Within GGA-PBEsol, As substituting for O (site 1 of 4) in SrAl4O7 in C2/c (1 in 28) is found to have a total spin moment ms of the cell of 1 μ_B and a largest atomic spin magnetic moment of 0.314 μ_B.
A Na-on-Ti substitution (NaTi) in antiferrodistortive SrTiO3 (1 in 8) was studied in GGA-PBEsol (remark: doubtful: the moment doesn't fit the electron count, so bands are partly filled on this k-mesh), where its total spin moment ms of the cell equals 1.45 μ_B and its largest atomic spin magnetic moment equals 0.202 μ_B.
Within mBEEF, a Co-on-Ag substitution (CoAg) in Ag2CdSnS3Se in Cm, No. 8 (1 in 8) (remark: doubtful: the moment doesn't fit the electron count, so bands are partly filled on this k-mesh) is found to have a total spin moment ms of the cell of 2.167 μ_B and a largest atomic spin magnetic moment of 1.989 μ_B.
Within GGA-PBEsol, N substituting for O (site 4 of 4) in TiSi3O8 in P2/m (12.5% N) is found to have a total spin moment ms of the cell of 1 μ_B and a largest atomic spin magnetic moment of 0.559 μ_B.
A neutral vacant P site (VP) in CaP2O4H4 in C2/c, No. 15 (44-atom cell) was studied in r2SCAN+D3(BJ), where its total spin moment ms of the cell equals 1 μ_B and its largest atomic spin magnetic moment equals 0.139 μ_B.
An As-on-Te substitution (AsTe) (site 3 of 3) in a sheet of Sb4STe5 (1 in 10) was studied in r²SCAN (remark: doubtful), where its total spin moment ms of the cell equals 0.334 μ_B and its largest atomic spin magnetic moment equals 0.079 μ_B.
Within DFT-LDA, a N-on-S substitution (NS) in MgCu2SiS2Se2 in C2, No. 5 (1 in 8) (remark: doubtful) is found to have a total spin moment ms of the cell of 0.000 μ_B and a largest atomic spin magnetic moment of 0.000 μ_B.
A Mn-on-Ta substitution (MnTa) in TaP in I41md, No. 109 (1 in 18) was studied in GGA-PBEsol (remark: doubtful: the moment doesn't fit the electron count, so bands are partly filled on this k-mesh), where its total spin moment ms of the cell equals 1.32 μ_B and its largest atomic spin magnetic moment equals 1.345 μ_B.
Within r²SCAN, a neutral vacant Ti site (VTi) in CeTi2O6 in P-31m, No. 162 (27-atom cell) is found to have a total spin moment ms of the cell of 4 μ_B and a largest atomic spin magnetic moment of 0.640 μ_B.
Bi substituting for Te in Cd2HgS2Te in I-4m2 (1 in 5) was studied in MS1 (remark: doubtful: the moment doesn't fit the electron count, so bands are partly filled on this k-mesh), where its total spin moment ms of the cell equals 1.224 μ_B and its largest atomic spin magnetic moment equals 0.253 μ_B.
An As-on-Si substitution (AsSi) in modified spinel Zn2SiO4 (1 in 4) was studied in GGA-PBEsol (remark: doubtful: the moment doesn't fit the electron count, so bands are partly filled on this k-mesh), where its total spin moment ms of the cell equals 0.847 μ_B and its largest atomic spin magnetic moment equals 0.176 μ_B.
A Ca-on-Y substitution (CaY) in pyrochlore Y2Mo2O7 (1 in 8) was studied in HISS, where its total spin moment ms of the cell equals 15 μ_B and its largest atomic spin magnetic moment equals 1.339 μ_B.
A neutral native P interstitial (P_i) in B4PAs2Sb in Pmm2, No. 25 (64-atom cell) was studied in GGA-PBEsol (remark: doubtful: the moment doesn't fit the electron count, so bands are partly filled on this k-mesh), where its total spin moment ms of the cell equals 0.569 μ_B and its largest atomic spin magnetic moment equals 0.047 μ_B.
A Ga-on-Mg substitution (Ga_Mg) in MgVO3 in Cmcm, No. 63 (1 in 6) was studied in r²SCAN, where its total spin moment ms of the cell equals 7 μ_B and its largest atomic spin magnetic moment equals 1.418 μ_B.
Within GGA-PBEsol, a Cl-on-O substitution (ClO) in GaPOS3 in P1, No. 1 (16.7% Cl) is found to have a total spin moment ms of the cell of 1 μ_B and a largest atomic spin magnetic moment of 0.224 μ_B.
A C-on-N substitution (CN) (next to 4 In) in In4GaN5 in I-4, No. 82 (1 in 15) was studied in DFT-LDA (remark: doubtful), where its total spin moment ms of the cell equals 0.000 μ_B and its largest atomic spin magnetic moment equals 0.000 μ_B.
Within GGA-PBEsol, a N-on-O substitution (NO) in Ni3Sb4O6F6 in I-43m, No. 217 (1 in 12) (remark: not the ground state; doubtful: the moment doesn't fit the electron count, so bands are partly filled on this k-mesh) is found to have a total spin moment ms of the cell of 10.69 μ_B and a largest atomic spin magnetic moment of 1.626 μ_B.
Within r²SCAN, a neutral vacant Nb site (VNb) in Ba2GaNbO6 in P4/mmm, No. 123 (40-atom cell) is found to have a total spin moment ms of the cell of 5 μ_B and a largest atomic spin magnetic moment of 0.522 μ_B.
A N-on-O substitution (NO) (site 3 of 9) in La3YSc2O9 in Cm, No. 8 (1 in 27) was studied in GGA-PBEsol, where its total spin moment ms of the cell equals 1 μ_B and its largest atomic spin magnetic moment equals 0.641 μ_B.
Within GGA-PBEsol, an O-on-N substitution (ON) (1-fold site) in LiN3 in R-3m, No. 166 (1 in 24) is found to have a total spin moment ms of the cell of 0.998 μ_B.
Within optB86b-vdW, Si substituting for P (next to 2 Al and 2 B) in GaAl3B2P6 in C2 (1 in 18) (remark: doubtful: the moment doesn't fit the electron count, so bands are partly filled on this k-mesh) is found to have a total spin moment ms of the cell of 0.900 μ_B and a largest atomic spin magnetic moment of 0.125 μ_B.
A neutral vacant Ba site (VBa) (next to 2 S, 3 Se and 1 Te) in Ba6SSe3Te2 in C2/m, No. 12 (36-atom cell) was studied in r2SCAN50 (remark: doubtful), where its total spin moment ms of the cell equals 2 μ_B.
Within r²SCAN, Mn substituting for Ru in Na4RuH6 in R-3c (1 in 4) is found to have a total spin moment ms of the cell of 1 μ_B and a largest atomic spin magnetic moment of 0.966 μ_B.
Within DFT-LDA, a neutral vacant Bi site (VBi) (site 3 of 3) in Sc2Bi3SbTe9 in P1, No. 1 (30-atom cell) (remark: doubtful: the moment doesn't fit the electron count, so bands are partly filled on this k-mesh) is found to have a total spin moment ms of the cell of 0.649 μ_B and a largest atomic spin magnetic moment of 0.184 μ_B.